Calculated properties

## 1T-tin diselenide (space group P-3m1), at a pressure of 4 GPa
HSE06+D3(BJ) results
calculated energy band gap: 0.90 eV
experimental value: SnSe2 (P-3m1) at ambient pressure: band gap 1.0 eV

## Fr<sub>2</sub>SnCl<sub>4</sub> (space group I4/mmm)
rMS-RPBEl results
CBM effective mass: 0.33 mₑ

## Ca2CdSi (space group Fm-3m)
r2SCAN+SOC results
near-Fermi-level density of states (DOS, window half-width ≈ 0.2 eV): 0.273 states/eV per atom
average v<sub>F</sub>: 4.509 10⁵ m/s

## CoPt<sub>2</sub> (space group Immm)
MACE-MPA-0 (machine-learned potential) results
remark: without LO-TO splitting
highest optical phonon frequency at Γ: 186 cm-1

## rubidium tin bromide (RbSnBr<sub>3</sub>) (space group R-3c)
WC results
remark: doubtful: it includes the strain energy of another functional's geometry
E<sub>f</sub>: -1.30 eV atom⁻¹

## ZnTeO<sub>4</sub> (space group P2/c), (010) biaxial strain, ε = +2.4%
DFT (r2SCAN) results
softest optical mode frequency at q = 0 (negative if unstable): 111.6 cm-1

## MgHg<sub>2</sub>Zn<sub>2</sub>Te<sub>5</sub> (space group I-4m2)
SCAN results
remark: doubtful: it includes the strain energy of another functional's geometry
E<sub>f</sub>: -0.44 eV atom⁻¹

## Na<sub>7</sub>LiS<sub>4</sub> (space group Pm)
MACE-MPA-0+D3(BJ) (machine-learned potential) results
polycrystalline transverse sound velocity: 2.996 km/s
Debye temperature from elastic wave velocities: 369.2 K

## TiNbCu<sub>3</sub>Al (space group Amm2)
DFT (r2SCAN) results
density: 7.055 g cm⁻³
average nearest-neighbour interatomic distance: 2.551 angstrom
a-axis length: 3.163 angstrom
cell parameter along the b axis: 4.141 angstrom
length of lattice vector c: 12.88 angstrom
mean first-shell distance at the Cu site: 2.797 angstrom

## PtPd<sub>2</sub> (space group P-3m1)
DFT (r2SCAN) results
phonon contribution to the basal-plane electrical resistivity at room temperature: 10.39 micro-ohm cm
c-axis resistivity due to electron-phonon scattering at room temperature: 10.47 micro-ohm cm
EPC constant λ: 0.406
electronic mean free path at room temperature: 6.825 nm

## NaMgLa<sub>2</sub> (space group Pmm2)
DFT (PBEsol) results
remark: without LO-TO splitting
highest optical phonon frequency at Γ: 178 cm-1

## AgGaC4N4 (space group P-43m)
DFT (PBEsol) results
calculated energy band gap: 4.02 eV

## D022 vanadium trialuminide, +1.6% strain along the [100] axis, no transverse cell relaxation
DFT (PBEsol) results
near-Fermi-level density of states (DOS, window half-width ≈ 0.2 eV): 0.257 states/eV per atom
average v<sub>F</sub>: 1.974 10⁵ m/s
strain energy: 2.687 meV per atom
tension-positive uniaxial stress: 3.666 GPa

## ZnSn<sub>3</sub>O<sub>4</sub> (space group Pmm2)
CAM-B3LYP results
calculated direct band gap: 4.931 eV

## B3N2P (space group I-4m2)
DFT (PBEsol) results
E<sub>f</sub>: -0.62 eV atom⁻¹

## strontium aluminate (SrAl<sub>2</sub>O<sub>4</sub>) (space group C2)
r2SCAN+D4 results
average ε<sub>∞</sub>: 2.752
directionally averaged long-wavelength refractive index: 1.659
experimental value: SrAl2O4 (P21): refractive index 1.649 (at 589 nm, least principal value)

## Zr<sub>2</sub>Cu<sub>3</sub> (space group P4/nmm)
vdW-DF-cx results
remark: doubtful: it includes the strain energy of another functional's geometry
E<sub>f</sub>: -0.12 eV atom⁻¹

## HfZrTiS6 (space group Cm), ε = +2.4% along [010], all other strain components zero
PET-OMAD-S+D3(BJ) (machine-learned potential) results
strain energy: 4.756 meV per atom
tension-positive uniaxial stress: 3.214 GPa

## SrCdO2 (space group Pnma, No. 62)
SevenNet-0 (machine-learned potential) results
K<sub>0</sub>: 90 GPa

## NbCoCuAl (space group F-43m)
DFT (PBEsol) results
remark: without LO-TO splitting
highest optical phonon frequency at Γ: 305 cm-1

## PtPdAgZn (space group Pmmm)
HSEsol results
softest optical mode frequency at q = 0 (negative if unstable): 92.32 cm-1

## Rb<sub>2</sub>SrMgBi<sub>2</sub> (space group P-4m2)
MS-B86bl results
calculated energy band gap: 0.62 eV

## In2Al4P3As3 (space group P3m1), +2% biaxial strain in the (0001) plane, other dimensions held
DFT (r2SCAN) results
softest optical mode frequency at q = 0 (negative if unstable): 39.06 cm-1

## VIr (space group C2/m)
hybrid DFT (HSE06) results
calculated energy band gap: 0.00 eV

## Ta7Mo (space group Cmmm), -1.6% biaxial strain in the (010) plane
WC results
calculated energy band gap: 0.00 eV

## BaBi<sub>2</sub>Al<sub>2</sub>O<sub>7</sub> (space group R32)
hybrid DFT (HSE06) results
atomic volume: 17.8 A^3/atom

## AgAuCuNbTe<sub>4</sub> (space group P222)
DFT (PBEsol) results
K<sub>0</sub>: 30 GPa

## CoPS (space group P213)
PBEsol+U results
ε(0): 20.7

## copper metavanadate (CuV<sub>2</sub>O<sub>6</sub>) (space group P-1), -0.5% [001] uniaxial strain
hybrid DFT (HSE06) results
remark: without LO-TO splitting
highest optical phonon frequency at Γ: 1040 cm-1

## LiGe<sub>2</sub>H<sub>3</sub>O<sub>5</sub> (space group P1)
DD-RSH-CAM results
calculated direct band gap: 6.267 eV

## Ba<sub>2</sub>HfO<sub>4</sub> (space group I4/mmm)
r2SCAN+D3(BJ)-ATM results
atomic volume: 16.6 A^3/atom

## Sb<sub>2</sub>OSe<sub>2</sub> (space group C2/m)
DFT-LDA results
remark: doubtful
reciprocal of the direction-averaged inverse hole effective mass: 0.559 mₑ